According to r2SCAN, Tl2WBr6 (Fm-3m) (-1% biaxial strain in the (111) plane) has a density of electronic states g(E) within roughly 0.2 eV on either side of the Fermi level of 1.105 states/eV per atom, an elastic strain energy of 0.713 meV atom⁻¹ and a mean in-plane stress σ∥ (positive = tensile) of -0.426 GPa.